{"formula": "germanium (100) surface, 2×1 dimer reconstruction, with one hydrogen atom on each dimer atom", "case": "reaction Ge-H* + Ge2H6 → Ge-GeH2(GeH3)* + H2, 1.28 nm² cell", "xc": "ωB97M-V//r2SCAN+rVV10", "remark": "not checked against measurements", "adsorbed-product state energy with respect to the isolated reactants [eV]": -0.64, "ΔEr for non-interacting reactants going to non-interacting products [eV]": -0.61, "desorption energy of the gaseous by-product [eV]": 0.03}
{"formula": "HfZrO4", "sg": "Pc", "case": "interstitial O, polar orthorhombic phase, Hf and Zr in alternate (001) planes, charge -1, spin 1/2, about C1 symmetry, nucleus: Hf with 7 O at 2.06 to 2.22 Å, 2.07 Å from the atom with the most spin", "xc": "PBEsol on HSE06 geometries", "remark": "this charge is never the stable one", "integrated spin magnetization in the atom's Voronoi volume [electrons]": -0.006}
{"formula": "bilayer of MoSSe (S-Mo-Se from the bottom) on MoSe2 midway between AbA BcB and AbA CaC stacking", "case": "sites lettered from the bottom, anions in capitals, strained to a common lattice", "xc": "optB86b-vdW", "remark": "not checked against measurements", "potential step (top vacuum minus bottom vacuum) [mV]": 634.8}
{"formula": "alpha-aluminum oxide", "case": "v_Al–N_O center, in its lowest form at each charge", "xc": "DFT (r2SCAN)", "remark": "the supercell may bias an open shell's anisotropy; not checked against measurements", "P_min (q = -3, EF at VBM), lowest principal value of the elastic dipole tensor Pij (P > 0 for expansion) [eV]": 0.7, "intermediate principal value of the elastic dipole tensor (positive = expansive) for charge state -3, Fermi level at the VBM [eV]": 19.8, "largest elastic dipole eigenvalue at charge -3, Fermi energy at the valence-band maximum (positive if the lattice expands) [eV]": 21.8}
{"formula": "aqueous [Ga(C2H3N3)(H2O)5]³⁺", "case": "octahedral, singlet, ligand bound by 1 ring N, protonated at ring N; ligand, in any protonation state: 1,2,4-triazole", "xc": "ωB97M-V/SMD//B3LYP-D4 with no outer waters", "HOMO eigenvalue [eV]": -11.019, "lowest unoccupied MO energy (orbital may be spatially diffuse) [eV]": 0.148, "ΔE_solv (continuum model) [kJ mol⁻¹]": -1878.1, "molecular dipole moment referenced to the center of mass [D]": 14.79}
{"formula": "Pca2₁ ZrO₂ with 6.25% Ce on the cation sites", "case": "(001) film at -2% biaxial strain, one quasi-random Zr30Ce2O64 cell, uniform polarization reversal with the polar and spacer layers swapping roles", "xc": "HSE06 on r2SCAN+rVV10 geometries", "remark": "not checked against measurements", "ferroelectric switching barrier [meV per formula unit]": 30.8}
{"formula": "one tungsten atom on an unsupported, defect-free monolayer of GaSe", "xc": "r2SCAN+rVV10", "remark": "not checked against measurements; the top is a crossing of two electronic states; a trap on the path costs more to leave", "through-sheet diffusion barrier from where the atom lands [eV]": 0.34}
{"formula": "single Sb atom on Se-deficient freestanding monolayer 1H-WSe₂, one Se atom removed from the top surface", "case": "where it lands from above", "xc": "r2SCAN+rVV10", "remark": "this method missed its lab check", "height above the mid-plane of the sheet [angstrom]": 2.01}
{"formula": "amorphous mixed oxide of indium, gallium and zinc in the atomic proportions 3:2:1", "case": "O atom (bonded to 1 In, 2 Ga and 1 Zn; 2.80 Å from the defect) at an O vacancy holding one H (charge -1; as H on metal; the missing O was bonded to 2 In, 1 Ga and 1 Zn; nearest metals Ga at 2.1 Å, In at 2.1 Å, Zn at 2.4 Å, In at 2.5 Å and In at 3.6 Å)", "xc": "HSE06 on r2SCAN geometries", "remark": "such values missed their lab check; a learned potential made the glass; metals trap two of the electrons, and in HSE06 such forms are almost never as stable as charge +1; includes a lasting rearrangement of the glass", "¹⁷O quadrupole coupling C_Q (eQV_zz/h) [MHz]": 3.36}
{"formula": "titanium disilicide (TiSi₂)", "sg": "Cmcm, #63", "xc": "RPBE", "remark": "not checked against measurements", "Schottky disorder energy per formula unit, well-separated vacancies [eV]": 2.43, "formation energy of a well-separated antisite pair [eV]": 4.43, "Ti Frenkel pair formation energy for well-separated defects [eV]": 6.11, "Si Frenkel pair formation energy for well-separated defects [eV]": 4.84}
{"formula": "an O vacancy in amorphous InGaZnO4", "case": "mean over samples", "xc": "DD-PBE0 + transition-state theory with r2SCAN prefactors", "remark": "a learned potential made the glass; not checked against measurements", "log D (base 10, D in cm²/s) at 100 °C with EF pinned at the CBM and trapping in the 0 charge state": -25.0, "log D (base 10, D in cm²/s) at 200 °C with EF pinned at the CBM and trapping in the 0 charge state": -19.8, "log D (base 10, D in cm²/s) at 300 °C with EF pinned at the CBM and trapping in the 0 charge state": -16.5, "log D (base 10, D in cm²/s) at 400 °C with EF pinned at the CBM and trapping in the 0 charge state": -14.1}
{"formula": "perovskite SrTiO3 with 1 Zr for Ti in 4 formula units", "case": "(110) film at +2% biaxial strain, space group P1", "xc": "r2SCAN+rVV10", "remark": "not checked against measurements; for one orientation of the dopants", "average length of the bonds to strontium [angstrom]": 2.756, "shortest Sr bond length [angstrom]": 2.546, "effective co-ordination number of strontium": 10.5, "maximum displacement of strontium atoms from their ideal sites [angstrom]": 0.15, "average length of the bonds to zirconium [angstrom]": 2.084, "shortest Zr bond length [angstrom]": 2.066}
{"formula": "zinc interstitial in methylated silica glass (SiCOH) with two methyls per three silicon atoms", "case": "charge 0, mean over cells' lowest sites", "xc": "HSE06 on r2SCAN geometries", "remark": "not checked against measurements; the glass is a bond-switching model", "solution energy relative to a free Zn atom [eV]": 0.14}
{"formula": "monoclinic HfO₂(001) film with TaN(001) top and bottom electrodes", "case": "mean line of the regular O atoms 3 to 5.5 Å from the metal in the monoclinic HfO2(001) in a stack", "xc": "LAK ΔSCF on r2SCAN geometries", "remark": "one small model of the interface; the stack has a lower, rebuilt form; the oxide's binding energies are probably too high", "O 1s core-level binding energy referenced to EF and calibrated against one experimental peak [eV]": 531.70}
{"formula": "CH₃CH₂CH₂* → CH₃CH₂CH* + H* on Mo(321)", "xc": "optB88-vdW//rev-vdW-DF2", "remark": "not checked against measurements", "surface reaction energy ΔE, each adsorbate in its own cell [eV]": -0.04}
{"formula": "c-silicon", "case": "Ta_Si, charge 0, spin 1/2, about D2d symmetry, nucleus: Si with 4 Si at 2.35 to 2.36 Å, 5.98 Å from the atom with the most spin, mean of 8 alike", "xc": "hybrid DFT (HSE06)", "remark": "the isotropic part lacks core polarization", "²⁹Si isotropic hyperfine coupling constant [MHz]": -0.97, "anisotropic ²⁹Si hyperfine constant b (A∥ = a + 2b) [MHz]": -0.25}
{"formula": "the gas-phase reaction HfCpCl3 + Si(OSiH3)3 → HfCpCl2 + SiCl(OSiH3)3", "case": "second reactant: a molecular model of an E′ centre, which is a threefold Si with an unpaired electron; surface modeled: silica", "xc": "CCSD(T)//ωB97X-D3(BJ)", "remark": "not checked against measurements; strong spin-orbit coupling is left out", "ΔrH(298 K) [kJ mol⁻¹]": -12.2}
{"formula": "Ta4N5", "sg": "I4/m", "case": "Co on N's site, the lowest of the inequivalent sites", "xc": "DFT (r2SCAN)", "QTAIM atomic charge q(Co) [e]": -0.41, "μ(Co) [Bohr magnetons]": 0.0, "relaxation volume [Å³]": 2.7, "shortest Co-N interatomic distance [angstrom]": 2.32, "shortest Co-Ta interatomic distance [angstrom]": 2.45}
{"formula": "antipolar orthorhombic (Pbca) ZrO2 with Gd on 6.25% of the cation sites and compensating vacancies on 1.56% of the O sites", "case": "stress-free, one quasi-random Zr30Gd2O63 cell", "xc": "HSE06 on r2SCAN+rVV10 geometries", "remark": "not checked against measurements; 4f levels left out", "calculated bandgap (counting any defect levels) [eV]": 4.92}
{"formula": "a 5-layer stack of BN in Ab Bc Cb Bc Cb stacking", "case": "sites lettered from the bottom, anions in capitals", "xc": "rev-vdW-DF2", "remark": "not checked against measurements", "change in average atomic-site electrostatic potential from layer 1 to layer 2 (numbered from the bottom up) [mV]": 161.0, "change in average atomic-site electrostatic potential from layer 2 to layer 3 (numbered from the bottom up) [mV]": 6.1, "change in average atomic-site electrostatic potential from layer 3 to layer 4 (numbered from the bottom up) [mV]": -1.4, "change in average atomic-site electrostatic potential from layer 4 to layer 5 (numbered from the bottom up) [mV]": -28.6}
{"formula": "the gas-phase dissociation AlMe2(acac) → AlMe2 + acac", "case": "acac: acetylacetonato", "xc": "B2GP-PLYP-D3(BJ)//ωB97X-D3(BJ)", "remark": "not checked against measurements", "0 K bond dissociation energy [eV]": 6.01}
{"formula": "gaseous HCOOMe", "case": "name: methyl formate", "xc": "binary-encounter-Bethe (BEB) theory on Hartree-Fock orbitals with an ωB97M-V threshold", "remark": "not checked against measurements", "total EI cross section (12 eV) [Å²]": 0.0657, "total EI cross section (15 eV) [Å²]": 0.402, "total EI cross section (20 eV) [Å²]": 1.55, "total EI cross section (30 eV) [Å²]": 3.88, "total EI cross section (50 eV) [Å²]": 6.23, "total EI cross section (70 eV) [Å²]": 7.04}
{"formula": "CNH₂(a) → NH₂(a) + C(a) on the iridium (111) surface", "xc": "harmonic transition-state theory on r2SCAN+rVV10//rev-vdW-DF2", "remark": "the same calculation in rev-vdW-DF2 missed its lab check on barriers", "lg(k_fwd/s⁻¹) at 200 °C": -5.9, "lg(k_fwd/s⁻¹) at 300 °C": -2.7, "lg(k_fwd/s⁻¹) at 400 °C": -0.4, "log10(k_rev/s⁻¹) at 300 °C, per site at unit coverages": 0.7}
{"formula": "gaseous OsCp", "case": "name: (cyclopentadienyl)osmium", "xc": "binary-encounter-Bethe (BEB) theory on Hartree-Fock orbitals with an ωB97M-V threshold", "remark": "not checked against measurements; Hartree-Fock's electronic state may differ from DFT's; a structure keeps a stray imaginary mode", "total EI cross section (50 eV) [Å²]": 16.6, "total EI cross section (70 eV) [Å²]": 17.2, "total EI cross section (100 eV) [Å²]": 16.5, "total EI cross section (200 eV) [Å²]": 12.9, "total EI cross section (500 eV) [Å²]": 7.57, "total EI cross section (1000 eV) [Å²]": 4.59}
{"formula": "HfO₂/Si(001) interface", "case": "interstitial H (charge +1; 2.2 Å into the amorphous HfO2 from the interface; nearest its centre are H at 0.0 Å, O at 1.0 Å and O at 2.1 Å) in a stack", "xc": "PBEsol on HSE06 geometries", "remark": "atoms' shifts narrowly missed their lab check; one small model of the interface", "defect-induced initial-state O 1s core-level shift for one atom 3.3 Å from the defect center [eV]": 0.18, "defect-induced initial-state Si 2p core-level shift for one atom 3.4 Å from the defect center [eV]": 0.15, "defect-induced initial-state Hf 4f core-level shift for one atom 3.5 Å from the defect center [eV]": 0.22, "defect-induced initial-state O 1s core-level shift for one atom 3.5 Å from the defect center [eV]": 0.22}
{"formula": "reaction Ru(tmm)(CO)3* → Ru(tmm)(CO)2* + CO* on Ru(0001) precovered with 1.9 tmm per nm²", "case": "1.59 nm² cell, tmm: trimethylenemethane", "xc": "r2SCAN+rVV10//rev-vdW-DF2", "remark": "the same calculation in rev-vdW-DF2 missed its lab check on clean surfaces' barriers; the clean surface's value is doubtful", "ΔEa,app (covered − clean), with gas-phase reference states [eV]": 0.01}
{"formula": "β-Si₃N₄(0001) with surface group densities of 6.0 nm⁻² (OH) and 6.0 nm⁻² (NH)", "case": "reaction O-H* + HfCp(OMe)3 → O-Hf(C5H5)(OMe)2* + MeOH (HfCp(OMe)3 = (cyclopentadienyl)trimethoxohafnium), 1.50 nm² cell, gas at 10 Pa", "xc": "transition-state theory on optB88-vdW//r2SCAN+rVV10", "remark": "not checked against measurements; the slab has a lower form", "Arrhenius activation energy of the gaseous product's desorption step, 250 °C [eV]": 0.58, "log10 of the desorption rate constant of the gaseous product in s⁻¹ at 250 °C": 11.9}
{"formula": "Si-terminated tetragonal WSi₂(112) surface with one Si atom at 0.5 Å depth replaced by Br", "case": "Br relaxes off the site", "xc": "RPBE on rescaled rev-vdW-DF2 geometries", "remark": "the same calculation in rev-vdW-DF2 missed its lab check on pure metals", "substitutional formation energy E_f (μ_Br from gaseous HBr minus 1/2 H₂, μ_Si from bulk solid Si) [eV]": -0.09, "segregation energy ΔE_seg referenced to a like site 4.4 Å beneath the surface (negative values favour this site) [eV]": -4.78}
{"formula": "M-phase (P21/c) ZrO₂ (001) film with 4 layers of metal ions and vacuum on both sides", "case": "in-plane lattice relaxed, with areas as cut, bare", "xc": "PBEsol on r2SCAN+rVV10 geometries", "remark": "not checked against measurements; the film left that phase as it relaxed, and what it became depends on the search", "surface excess energy per unit area relative to the parent crystal, averaged over both sides [J m-2]": 0.949, "E_rel (reference: bulk monoclinic P21/c) [meV per cation]": 397.5, "size of the vacuum-level shift from one face to the other [eV]": 0.00}
{"formula": "CoCp2 adsorbed on Co(0001)", "xc": "detailed balance with unit sticking on rev-vdW-DF2", "remark": "this method missed its lab check on binding energies", "log₁₀ of the desorption rate coefficient in s⁻¹ at 200 °C": 3.6, "log₁₀ of the desorption rate coefficient in s⁻¹ at 300 °C": 5.9, "log₁₀ of the desorption rate coefficient in s⁻¹ at 400 °C": 7.6}
{"formula": "wurtzite-type Zn₀.₆₇Mg₀.₃₃O containing Sc at 4.17% of cation sites and charge-balancing cation vacancies at 2.08% of cation sites", "case": "stress-free, one quasi-random Zn29Mg16Sc2O48 cell, single domain", "xc": "r2SCAN+rVV10", "remark": "not checked against measurements; functionals disagree widely", "e33 [C/m²]": 1.89}
{"formula": "gaseous GeCl(NMe2)2", "case": "name: chlorobis(dimethylamido)germanium", "xc": "B2GP-PLYP-D3(BJ)//ωB97X-D3(BJ)", "remark": "not checked against measurements", "vertical ionisation energy (VIE) [eV]": 7.79, "adiabatic ionization potential [eV]": 6.35, "electron affinity at the fixed neutral geometry [eV]": 1.57, "adiabatic electron affinity (EA_a) [eV]": 2.38, "anion VDE [eV]": 2.85}